r2SCAN+U gives MnV$_{2}$O$_{5}$ (No. 63) a net spin moment of 0.00 μB per atom.
r2SCAN+rVV10 gives Rb$_{6}$MnSe$_{4}$ (No. 186) a net spin moment of 0.00 μB per atom.
r2SCAN+U+rVV10 gives BaMnSn2Br8 (P-1) a net spin moment of 0.00 μB per atom.
r2SCAN gives CaZr$_{2}$Ni$_{9}$ (No. 166) a net spin moment of 0.13 μB per atom.
r2SCAN predicts that Mn$_{2}$NbGa (No. 123) has a net spin moment of 1.17 μB per atom.
r2SCAN+U predicts that KLi2CeI6 (R3) has a net spin moment of 0.10 μB per atom.
r2SCAN gives V4FeNi15 (P4/mmm) a net spin moment of 0.42 μB per atom.
r2SCAN+U gives Rb$_{4}$K$_{2}$Fe$_{2}$O$_{5}$ (No. 12) a net spin moment of 0.00 μB per atom.
r2SCAN+rVV10 predicts that NaHg$_{2}$F$_{8}$ (No. 12) has a net spin moment of 0.00 μB per atom.
r2SCAN+U gives BiCoPa$_{2}$O$_{8}$ (No. 82) a net spin moment of 0.00 μB per atom.
r2SCAN+U gives RbCaNpBr$_{6}$ (No. 163) a net spin moment of 0.44 μB per atom.
r2SCAN predicts that Tl$_{2}$CuCl$_{3}$F (No. 65) has a net spin moment of 0.00 μB per atom.
r2SCAN+U predicts that Li$_{2}$FeBr$_{4}$ (No. 65) has a net spin moment of 0.00 μB per atom.
r2SCAN gives Nb$_{2}$RuB$_{2}$ (No. 71) a net spin moment of 0.05 μB per atom.
r2SCAN predicts that Pu$_{3}$PO$_{3}$ (No. 148) has a net spin moment of 2.14 μB per atom.
r2SCAN gives Fe$_{2}$Pd$_{9}$Te (No. 123) a net spin moment of 0.00 μB per atom.
r2SCAN+U+rVV10 gives C$_{5}$H$_{11}$MnNO$_{6}$ (No. 9) a net spin moment of 0.00 μB per atom.
r2SCAN+U predicts that Tl$_{3}$WF$_{6}$ (No. 12) has a net spin moment of 0.30 μB per atom.
r2SCAN predicts that Hf$_{3}$MnCo$_{8}$ (No. 160) has a net spin moment of 1.12 μB per atom.
r2SCAN gives RbPdH$_{2}$F$_{8}$ (No. 2) a net spin moment of 0.08 μB per atom.
r2SCAN+rVV10 gives Ba$_{8}$IrF$_{2}$ (No. 12) a net spin moment of 0.13 μB per atom.
r2SCAN gives CuCd$_{2}$TeO$_{6}$ (No. 12) a net spin moment of 0.00 μB per atom.
r2SCAN gives TiFeB$_{3}$ (No. 63) a net spin moment of 0.00 μB per atom.
r2SCAN gives CaRh$_{2}$RuO$_{6}$ (No. 146) a net spin moment of 0.20 μB per atom.
r2SCAN+U+rVV10 gives Al2TiI6Br2 (C2/m) a net spin moment of 0.00 μB per atom.
r2SCAN+U gives Sr$_{3}$LaBiCu$_{2}$HgO$_{10}$ (No. 1) a net spin moment of 0.00 μB per atom.
r2SCAN predicts that CrAl$_{6}$ (No. 63) has a net spin moment of 0.00 μB per atom.
r2SCAN predicts that MgZr$_{5}$Zn$_{3}$ (No. 193) has a net spin moment of 0.00 μB per atom.
r2SCAN predicts that La$_{2}$MnSi (No. 38) has a net spin moment of 0.74 μB per atom.
r2SCAN gives Ca$_{8}$InSn$_{2}$ (No. 12) a net spin moment of 0.15 μB per atom.
r2SCAN predicts that La2MnIr3P4 (P-4m2) has a net spin moment of 0.00 μB per atom.
r2SCAN gives Zr$_{2}$Fe$_{3}$Si (No. 194) a net spin moment of 0.74 μB per atom.